DFT results

C$_8$H$_{14}$O$_4$ in P1 / HSE06+D3(BJ) (remark: doubtful: the cell may not be fully relaxed) / electron effective mass m* 6.01 m₀
SrLa$_2$Nb$_2$O$_9$ in I4/mmm / PBEsol / electron effective mass m* 0.41 m₀
trigonal WMoAs2Br2 in No. 156, +2% biaxial strain in the (0001) plane / LDA / electron effective mass m* 0.45 m₀
pyrochlore Bi2Sn2O7 in Fd-3m / r2SCAN / electron effective mass m* 0.39 m₀
TlAu$_2$PO$_4$ in I$\bar{4}$2m / LDA / electron effective mass m* 0.49 m₀
CSe$_2$ in Pa$\bar{3}$ / HSE06+D3 / electron effective mass m* 2.43 m₀
Ca2TeF2 in P-3m1, -1% biaxial strain in the (11-20) plane / vdW-DF2 / electron effective mass m* 0.48 m₀
FeSi$_2$ in Cmce / GLLB-SC / electron effective mass m* 3.93 m₀
Sc4GaN5 in I4/m / PBEsol (remark: doubtful) / electron effective mass m* 0.33 m₀
zinc-blende Si$_{0.5}$Ge$_{0.5}$, +1% uniaxial strain along [001] / OFR2 / electron effective mass m* 0.28 m₀
IrTaO4 in P2/c / AM05 / electron effective mass m* 0.62 m₀
Pb$_4$GeS$_5$ in I4 / optB88-vdW / electron effective mass m* 0.28 m₀